Computed values

crystal & symmetry & system & method & remark & result \\
\hline
Ca2 Ir1 Zn6 & P$\bar{3}$m1, No. 164 & (10$\bar{1}$0)-oriented surface, 9.6 Å slab & r2SCAN meta-GGA & - & specific surface energy 0.82 J/m² \\
Au3 Cu13 & Amm2, No. 38 & - & HSE06 hybrid DFT & - & electronic density of states near the Fermi level (within about 0.4 eV) 0.225 states/eV per atom \\
Ca2PtGe3 & P6/mmm & La substituting for Ca (next to 8 Ge and 4 Pt), 1 in 8 & DFT (PBEsol) & - & electronic density of states near the Fermi level (within about 0.4 eV) 0.288 states/eV per atom \\
PdIn & P6/mmm & neutral Pd interstitial, 36-atom cell, In-rich & SOGGA & doubtful: it includes the strain energy of another functional's geometry & formation energy 0.71 eV \\
PdSnTe4 & P2/m & neutral Te vacancy (6-fold site), 24-atom cell & MS0 & - & electronic density of states near the Fermi level (within about 0.4 eV) 0.453 states/eV per atom \\
hexagonal BaTiO3 & P63/mmc & Ag substituting for Ti (site 1 of 2), 1 in 6 & r2SCAN meta-GGA & doubtful: the cell's symmetry or starting geometry may have kept it from a lower structure & substitution energy 11.55 eV \\
Ba1 Ca3 Fe2 O12 Sr2 & P$\bar{4}$, No. 81 & - & vdW-DF & - & max. atomic spin moment m$_{s}$ 2.342 μ_B \\
In3 Rh2 & P$\bar{3}$m1, No. 164 & (0001)-oriented surface, 16.4 Å slab & DFT-LDA & - & WF 4.56 eV \\